{"compound": "monoclinic hafnium oxide", "system": "pair made of oxygen-site sulfur and hafnium-site titanium, charge -2, spin 1, on the O site with 3 Hf at a mean 2.08 Å, about C1 symmetry, nucleus: Hf with 6 O at 2.05 to 2.32 Å and 1 S at 2.36 Å, 4.42 Å from the atom with the most spin", "method": "DD-PBE0 on HSE06 geometries", "spin-up minus spin-down electron count in the atom's Voronoi cell [electrons]": 0.015}
{"compound": "4H-silicon carbide", "system": "pair made of silicon-site magnesium and silicon-site phosphorus, 4H polytype, charge 0, spin 1/2, on the quasi-cubic site of Si and the quasi-cubic site of Si, about C1 symmetry, nucleus: Si with 4 C at 1.85 to 1.89 Å, 1.85 Å from the atom with the most spin", "method": "DD-PBE0 on HSE06 geometries", "spin-up minus spin-down electron count in the atom's Voronoi cell [electrons]": 0.002}